First-principles data

rhombohedral Ni1 O4 Sr3 in R-3c (on the lattice of Ba3NiO4) was studied in GAM, where its magnetic moment equals 0.25 Bohr magnetons per atom.
Within MS0, monoclinic Mn1 Te4 Ti1 in C2/m is found to have a magnetic moment of 0.55 Bohr magnetons per atom.
When unstrained UGe2 (Cmmm) is measured, the saturation moment per atom is 0.467 μB (low temperature). Within DFT-PBEsol, UGe2 in Cmmm (+4.5% biaxial strain in the (100) plane) is found to have a magnetic moment of 0.63 Bohr magnetons per atom.
CsLiFeS2 in Cmme (spins parallel) was studied in WC, where its magnetic moment equals 0.80 Bohr magnetons per atom.